First-principles data

MgZn2Te3 (Cmc21)
functional: BLYP
calculated smallest direct gap: 1.528 eV

tetragonal Co$_{2}$B (I4/mcm, No. 140), nitrogen incorporated on the boron sublattice ($\mathrm{N_{B}}$), site fraction 1/8
functional: DFT-PBEsol
substitution energy: 2.64 eV

AlMn$_{2}$O$_{6}$, (10$\bar{1}$0)-cut slab, ~8 Å thick, indexed on the ordered crystal's axes, outermost Mn replaced by Cr
functional: PBEsol+DMFT
largest lasting moment of a d shell in the paramagnet: 2.378 μB
largest instantaneous moment of a d shell: 2.690 μB

monoclinic PtLiNa$_{3}$O$_{4}$ (Cm, No. 8)
functional: MACE-MPA-0 (machine-learned potential)
volume: 13.5 Å³/atom